Computed values

According to PBEsol on HSE06 bands with spin–orbit coupling, MgGeN2 (space group R3m) has a direction-averaged μe at room temperature of 888.3 cm2/V·s, a basal-plane electron mobility at room temperature of 988.5 cm2/V·s, a μn (∥ c, T = 300 K) of 687.8 cm2/V·s, a mean μe in the strained plane at room temperature of 988.5 cm2/V·s and an electron mobility perpendicular to the strained plane at room temperature of 687.8 cm2/V·s.

At the PBEsol on HSE06 bands with spin–orbit coupling level, rhombohedral ScLiS2 (space group R-3m, no. 166) shows a direction-averaged μe at room temperature of 71.51 cm2/V·s, a basal-plane electron mobility at room temperature of 77.65 cm2/V·s, a μn (∥ c, T = 300 K) of 59.22 cm2/V·s, an electron mobility along the stress direction at room temperature of 77.65 cm2/V·s, a μn (⊥ stress, avg., 300 K) of 68.44 cm2/V·s and a hole mobility at room temperature averaged over x, y and z of 36.60 cm2/V·s.

According to PBEsol on HSE06 bands with spin–orbit coupling, orthorhombic SiS2 (space group Ibam) (-1.2% biaxial strain in the (100) plane) has a direction-averaged μe at room temperature of 77.20 cm2/V·s, a mean μe in the strained plane at room temperature of 69.64 cm2/V·s, an electron mobility perpendicular to the strained plane at room temperature of 92.31 cm2/V·s, a hole mobility at room temperature averaged over x, y and z of 28.71 cm2/V·s, an average hole mobility in the strained plane at room temperature of 24.27 cm2/V·s and a hole drift mobility perpendicular to the plane of strain (T = 300 K) of 37.59 cm2/V·s.

At the PBEsol on HSE06 bands with spin–orbit coupling level, wurtzite ZnS (space group P63mc) (-1% uniaxial strain along [0001]) shows a direction-averaged μe at room temperature of 457.9 cm2/V·s, an electron mobility along the stress direction at room temperature of 456.4 cm2/V·s, a μn (⊥ stress, avg., 300 K) of 458.7 cm2/V·s, a hole mobility at room temperature averaged over x, y and z of 40.51 cm2/V·s, a μh along the stress axis at room temperature of 35.55 cm2/V·s and an average μh normal to the stress axis at room temperature of 42.99 cm2/V·s. When unstrained ZnS (cubic, F-43m) is measured, the electron mobility is 165 cm²/(V s) (300 K). When unstrained ZnS (phase not stated) is measured, the hole mobility is 10 cm²/(V s) (300 K, high-purity).

At the PBEsol on HSE06 bands with spin–orbit coupling level, AlBN2 (space group R3m) (+1.6% biaxial strain in the (0001) plane) shows a direction-averaged μe at room temperature of 197.2 cm2/V·s, a mean μe in the strained plane at room temperature of 162.3 cm2/V·s, an electron mobility perpendicular to the strained plane at room temperature of 266.9 cm2/V·s, a hole mobility at room temperature averaged over x, y and z of 29.99 cm2/V·s, an average hole mobility in the strained plane at room temperature of 40.15 cm2/V·s and a hole drift mobility perpendicular to the plane of strain (T = 300 K) of 9.659 cm2/V·s.

According to PBEsol on HSE06 bands with spin–orbit coupling, AlBNAs (space group R3m) (-1% uniaxial strain along [0001]) has a direction-averaged μe at room temperature of 383.7 cm2/V·s, an electron mobility along the stress direction at room temperature of 418.4 cm2/V·s and a μn (⊥ stress, avg., 300 K) of 366.4 cm2/V·s.

At the PBEsol on HSE06 bands with spin–orbit coupling level, zincblende ZnO shows a direction-averaged μe at room temperature of 311.3 cm2/V·s. Experimentally, ZnO (P63mc) has an electron mobility of 190 cm²/(V s) (298 K).

At the PBEsol on HSE06 bands with spin–orbit coupling level, Al2PSb (space group P-4m2) (+1% uniaxial strain along [100]) (remark: doubtful) shows a direction-averaged μe at room temperature of 790.4 cm2/V·s, a μn (⊥ stress, avg., 300 K) of 746.1 cm2/V·s, a hole mobility at room temperature averaged over x, y and z of 564.4 cm2/V·s, a μh along the stress axis at room temperature of 383.1 cm2/V·s and an average μh normal to the stress axis at room temperature of 655.0 cm2/V·s.

According to PBEsol on HSE06 bands with spin–orbit coupling, ZnTe (at 0.5 GPa) has a direction-averaged μe at room temperature of 1448 cm2/V·s and a hole mobility at room temperature averaged over x, y and z of 175.2 cm2/V·s. As measured, ZnTe (zinc blende, F-43m) at ambient pressure has a hole mobility of 100 cm²/(V s) (approximate). As measured, ZnTe (zincblende, F-43m) at ambient pressure has an electron mobility of 340 cm²/(V s) (300 K, intrinsic).

According to PBEsol on HSE06 bands with spin–orbit coupling, zinc-blende CdS (space group F-43m) (-1% biaxial strain in the (111) plane) has a direction-averaged μe at room temperature of 387.0 cm2/V·s, a mean μe in the strained plane at room temperature of 380.7 cm2/V·s, an electron mobility perpendicular to the strained plane at room temperature of 399.5 cm2/V·s, a hole mobility at room temperature averaged over x, y and z of 33.16 cm2/V·s, an average hole mobility in the strained plane at room temperature of 39.42 cm2/V·s and a hole drift mobility perpendicular to the plane of strain (T = 300 K) of 20.65 cm2/V·s. Experimentally, unstrained CdS (P63mc) has a hole mobility of 0.005 m²/(V s) (300 K, pure). Experimentally, unstrained CdS (sphalerite, F-43m) has an electron mobility of 20 cm²/(V s).

At the PBEsol on HSE06 bands with spin–orbit coupling level, rock-salt BaTe (space group Fm-3m) (+1% biaxial strain in the (110) plane) shows a direction-averaged μe at room temperature of 53.85 cm2/V·s, a mean μe in the strained plane at room temperature of 53.37 cm2/V·s and an electron mobility perpendicular to the strained plane at room temperature of 54.80 cm2/V·s.

At the PBEsol on HSE06 bands with spin–orbit coupling level, O3-RhNaO2 shows a direction-averaged μe at room temperature of 46.45 cm2/V·s, a basal-plane electron mobility at room temperature of 52.58 cm2/V·s and a μn (∥ c, T = 300 K) of 34.19 cm2/V·s.

According to PBEsol on HSE06 bands with spin–orbit coupling, 2H-SiC (space group P63mc) has a direction-averaged μe at room temperature of 1587 cm2/V·s, a basal-plane electron mobility at room temperature of 1303 cm2/V·s, a μn (∥ c, T = 300 K) of 2154 cm2/V·s, a mean μe in the strained plane at room temperature of 1729 cm2/V·s, an electron mobility perpendicular to the strained plane at room temperature of 1303 cm2/V·s and a hole mobility at room temperature averaged over x, y and z of 133.3 cm2/V·s. When SiC (4H, P63mc) is measured, the electron mobility is 0.1 m²/(V s) (along c) and the hole mobility is 120 cm²/(V s) (300 K). When SiC (6H, P63mc) is measured, the electron mobility is 400 cm²/(V s) (in the basal plane, donor doping 1e16 cm-3). When SiC (phase not stated) is measured, the electron mobility is 1000 cm²/(V s).

According to PBEsol on HSE06 bands with spin–orbit coupling, tetragonal Zn2SSe (space group P-4m2, no. 115) (+1.5% biaxial strain in the (001) plane) has a direction-averaged μe at room temperature of 525.6 cm2/V·s, a mean μe in the strained plane at room temperature of 524.2 cm2/V·s, an electron mobility perpendicular to the strained plane at room temperature of 528.5 cm2/V·s, a hole mobility at room temperature averaged over x, y and z of 59.37 cm2/V·s, an average hole mobility in the strained plane at room temperature of 58.99 cm2/V·s and a hole drift mobility perpendicular to the plane of strain (T = 300 K) of 60.13 cm2/V·s.

At the PBEsol on HSE06 bands with spin–orbit coupling level, trigonal AlIn2N3 (space group P-3m1, no. 164) (-1.2% uniaxial strain along [0001]) shows a direction-averaged μe at room temperature of 1325 cm2/V·s, an electron mobility along the stress direction at room temperature of 1408 cm2/V·s, a μn (⊥ stress, avg., 300 K) of 1283 cm2/V·s, a hole mobility at room temperature averaged over x, y and z of 76.92 cm2/V·s, a μh along the stress axis at room temperature of 116.0 cm2/V·s and an average μh normal to the stress axis at room temperature of 57.35 cm2/V·s.

At the PBEsol on HSE06 bands with spin–orbit coupling level, Cd2SSe (space group P-4m2) (-2.4% biaxial strain in the (001) plane) shows a direction-averaged μe at room temperature of 552.6 cm2/V·s, a mean μe in the strained plane at room temperature of 558.2 cm2/V·s, an electron mobility perpendicular to the strained plane at room temperature of 541.3 cm2/V·s, a hole mobility at room temperature averaged over x, y and z of 58.64 cm2/V·s, an average hole mobility in the strained plane at room temperature of 66.58 cm2/V·s and a hole drift mobility perpendicular to the plane of strain (T = 300 K) of 42.75 cm2/V·s.

According to PBEsol on HSE06 bands with spin–orbit coupling, rocksalt MgSe has a direction-averaged μe at room temperature of 146.8 cm2/V·s and a hole mobility at room temperature averaged over x, y and z of 23.68 cm2/V·s.

At the PBEsol on HSE06 bands with spin–orbit coupling level, SrGaSiH (space group P3m1) shows a direction-averaged μe at room temperature of 250.4 cm2/V·s, a basal-plane electron mobility at room temperature of 323.0 cm2/V·s, a μn (∥ c, T = 300 K) of 105.3 cm2/V·s, a hole mobility at room temperature averaged over x, y and z of 249.4 cm2/V·s, a hole drift mobility μp (⊥ c, T = 300 K) of 271.5 cm2/V·s and an out-of-plane (c-axis) hole mobility at room temperature of 205.3 cm2/V·s.

At the PBEsol on HSE06 bands with spin–orbit coupling level, zincblende BeS (space group F-43m, no. 216) shows a direction-averaged μe at room temperature of 565.8 cm2/V·s and a hole mobility at room temperature averaged over x, y and z of 153.6 cm2/V·s.

At the PBEsol on HSE06 bands with spin–orbit coupling level, trigonal Al2ScN3 (space group P3m1, no. 156) shows a direction-averaged μe at room temperature of 62.91 cm2/V·s, a basal-plane electron mobility at room temperature of 50.65 cm2/V·s, a μn (∥ c, T = 300 K) of 87.44 cm2/V·s, a hole mobility at room temperature averaged over x, y and z of 13.79 cm2/V·s, a hole drift mobility μp (⊥ c, T = 300 K) of 10.38 cm2/V·s and an out-of-plane (c-axis) hole mobility at room temperature of 20.62 cm2/V·s.

According to PBEsol on HSE06 bands with spin–orbit coupling, trigonal CdBeSSe (space group P3m1, no. 156) has a direction-averaged μe at room temperature of 337.3 cm2/V·s, a basal-plane electron mobility at room temperature of 274.4 cm2/V·s, a μn (∥ c, T = 300 K) of 463.2 cm2/V·s, a mean μe in the strained plane at room temperature of 274.4 cm2/V·s, an electron mobility perpendicular to the strained plane at room temperature of 463.2 cm2/V·s and a hole mobility at room temperature averaged over x, y and z of 63.26 cm2/V·s.

According to PBEsol on HSE06 bands with spin–orbit coupling, tetragonal B2AsSb (space group P-4m2, no. 115) (remark: doubtful) has a direction-averaged μe at room temperature of 543.6 cm2/V·s, a basal-plane electron mobility at room temperature of 576.1 cm2/V·s, a mean μe in the strained plane at room temperature of 527.4 cm2/V·s, an electron mobility perpendicular to the strained plane at room temperature of 576.1 cm2/V·s, a hole mobility at room temperature averaged over x, y and z of 2778 cm2/V·s and a hole drift mobility μp (⊥ c, T = 300 K) of 2756 cm2/V·s.

At the PBEsol on HSE06 bands with spin–orbit coupling level, MgO (space group Fm-3m) (-0.5% biaxial strain in the (001) plane) shows a direction-averaged μe at room temperature of 295.0 cm2/V·s, a mean μe in the strained plane at room temperature of 294.5 cm2/V·s and an electron mobility perpendicular to the strained plane at room temperature of 295.9 cm2/V·s. When unstrained MgO (Fm-3m) is measured, the electron mobility is 10 cm²/(V s).

According to PBEsol on HSE06 bands with spin–orbit coupling, GaP has a direction-averaged μe at room temperature of 277.9 cm2/V·s and a hole mobility at room temperature averaged over x, y and z of 240.6 cm2/V·s. In experiments on it, the electron mobility is 200 cm²/(V s) (zincblende, 300 K) and the hole mobility is 150 cm²/(V s) (zincblende, 300 K).

According to PBEsol on HSE06 bands with spin–orbit coupling, tetragonal B3N2As (space group I-4m2, no. 119) has a direction-averaged μe at room temperature of 519.1 cm2/V·s, a basal-plane electron mobility at room temperature of 693.8 cm2/V·s, a μn (∥ c, T = 300 K) of 169.8 cm2/V·s, a mean μe in the strained plane at room temperature of 693.8 cm2/V·s, an electron mobility perpendicular to the strained plane at room temperature of 169.8 cm2/V·s and a hole mobility at room temperature averaged over x, y and z of 83.51 cm2/V·s.

According to PBEsol on HSE06 bands with spin–orbit coupling, InBPSb (space group R3m) has a direction-averaged μe at room temperature of 283.3 cm2/V·s, a basal-plane electron mobility at room temperature of 260.4 cm2/V·s, a μn (∥ c, T = 300 K) of 329.3 cm2/V·s, a mean μe in the strained plane at room temperature of 260.4 cm2/V·s, an electron mobility perpendicular to the strained plane at room temperature of 329.3 cm2/V·s and a hole mobility at room temperature averaged over x, y and z of 896.1 cm2/V·s.

According to PBEsol on HSE06 bands with spin–orbit coupling, rhombohedral AlInN2 (space group R-3m, no. 166) has a direction-averaged μe at room temperature of 1098 cm2/V·s, a basal-plane electron mobility at room temperature of 1045 cm2/V·s, a μn (∥ c, T = 300 K) of 1203 cm2/V·s, a hole mobility at room temperature averaged over x, y and z of 73.73 cm2/V·s, a hole drift mobility μp (⊥ c, T = 300 K) of 52.17 cm2/V·s and an out-of-plane (c-axis) hole mobility at room temperature of 116.8 cm2/V·s.

At the PBEsol on HSE06 bands with spin–orbit coupling level, ZnSe shows a direction-averaged μe at room temperature of 800.8 cm2/V·s and a hole mobility at room temperature averaged over x, y and z of 77.47 cm2/V·s. In experiments on it, the electron mobility is 540 cm²/(V s) (300 K, drift mobility, purest material) and the hole mobility is 28 cm²/(V s) (298 K).

According to PBEsol on HSE06 bands with spin–orbit coupling, rocksalt SrTe (at 1 GPa) has a direction-averaged μe at room temperature of 80.33 cm2/V·s and a hole mobility at room temperature averaged over x, y and z of 61.25 cm2/V·s.

According to PBEsol on HSE06 bands with spin–orbit coupling, cubic Li3P (space group Fm-3m, no. 225) has a direction-averaged μe at room temperature of 94.13 cm2/V·s and a hole mobility at room temperature averaged over x, y and z of 51.34 cm2/V·s.

According to PBEsol on HSE06 bands with spin–orbit coupling, rhombohedral Al4C3 (space group R-3m) (-0.5% biaxial strain in the (0001) plane) has a direction-averaged μe at room temperature of 285.6 cm2/V·s, a mean μe in the strained plane at room temperature of 345.3 cm2/V·s, an electron mobility perpendicular to the strained plane at room temperature of 166.3 cm2/V·s, a hole mobility at room temperature averaged over x, y and z of 22.92 cm2/V·s, an average hole mobility in the strained plane at room temperature of 29.04 cm2/V·s and a hole drift mobility perpendicular to the plane of strain (T = 300 K) of 10.69 cm2/V·s.

At the PBEsol on HSE06 bands with spin–orbit coupling level, trigonal Mg2CaN2 (space group P-3m1, no. 164) (-0.8% biaxial strain in the (0001) plane) shows a direction-averaged μe at room temperature of 308.9 cm2/V·s, a mean μe in the strained plane at room temperature of 276.1 cm2/V·s and an electron mobility perpendicular to the strained plane at room temperature of 374.3 cm2/V·s.